Calculated properties

scandium zinc tin nitride (Sc2ZnSnN4) [No. 6]
functional: MACE-MPA-0+D3(BJ) (machine-learned potential)
bulk modulus K: 125 GPa

francium sodium tantalum oxide (FrNa2TaO4) [No. 121]
functional: DFT (PBEsol)
mean atomic volume: 18.3 A^3/atom

AsSeCl [P63mc]
functional: rev-vdW-DF2
lattice parameter along the a axis: 3.730 Å
cell length c: 12.08 Å
mass density: 4.322 g/cm^3
avg. NN distance rNN: 2.651 Å

calcium yttrium selenide (CaYSe2) [No. 123]
functional: revTPSS
mean atomic volume: 24.5 A^3/atom

CoCuAl2 [P4/mmm], on the lattice of TiCuAl2
functional: DFT (PBEsol)
electronic DOS in a window of about ±0.2 eV centered on the Fermi energy: 0.650 states/eV per atom
Fermi-surface average of vF: 4.360 10⁵ m/s
DOS spin polarization near EF: -17.45 %
max. atomic spin moment ms: 0.402 Bohr magnetons
unscreened plasma energy averaged over polarisation directions: 5.456 eV
free-carrier plasma energy in the ab plane: 4.936 eV

cesium lithium silver fluoride (Cs2LiAg3F6) [No. 5]
functional: r2SCAN meta-GGA
frequency of the lowest Γ-point optical mode (negative values denote imaginary frequencies): 25.58 1/cm
average high-frequency dielectric constant: 2.787
long-wavelength refractive index n∞ averaged over polarisation directions: 1.669

strontium lanthanum platinum germanide (SrLaPt2Ge6) [No. 38]
functional: DFT (PBEsol)
mean atomic volume: 20.0 A^3/atom

sodium thallium selenide (NaTlSe2) [No. 166]
functional: r2SCAN meta-GGA
mass density: 6.303 g/cm^3
avg. NN distance rNN: 2.900 Å
lattice parameter along the a axis: 4.094 Å
cell length c: 20.98 Å
Se-site bond length averaged over the 6 nearest neighbours: 2.942 Å

magnesium zinc telluride (Mg3ZnTe4) [No. 215]
functional: r2SCAN meta-GGA
mass density: 4.154 g/cm^3
avg. NN distance rNN: 2.720 Å
lattice parameter along the a axis: 6.377 Å
Te-site bond length averaged over the 4 nearest neighbours: 2.762 Å

Zn4STe3 [Amm2]
functional: WC
theoretical smallest direct gap: 0.417 eV

Hf-Zr-Mo-Rh compound HfZrMoRh [No. 99]
functional: DFT (PBEsol)
electronic DOS in a window of about ±0.2 eV centered on the Fermi energy: 0.818 states/eV per atom
Fermi-surface average of vF: 3.350 10⁵ m/s

tantalum molybdenum nitride (TaMo2N3) [No. 155]
functional: DFT (PBEsol)
electronic DOS in a window of about ±0.2 eV centered on the Fermi energy: 0.501 states/eV per atom
Voigt–Reuss–Hill shear modulus: 201.2 GPa
E_VRH: 511.1 GPa
elastic constant C11: 639.0 GPa
elastic constant C12: 193.9 GPa
elastic constant C13: 227.1 GPa